DFT results

Task: estimate the HSE06 result for AlGaNb₂O₈ (Cm).
Answer: energy of mixing from GaNbO4 and AlNbO4 in the C2/m structure 5.251 meV/atom